DFT results

Compound & Symmetry & System & Functional & Surface energy σ [J/m2] & experiment \\
\hline
yuanjiangite (AuSn) & - & (10$\bar{1}$0) facet, film 15.0 angstroms in thickness & r2SCAN meta-GGA & 0.61 & - \\
Cr (1 1 1) surface & Im$\bar{3}$m & film 4.9 angstroms in thickness & r2SCAN+rVV10 & 4.14 & Cr (bcc, Im-3m): mean surface energy 2.2 J/m² \\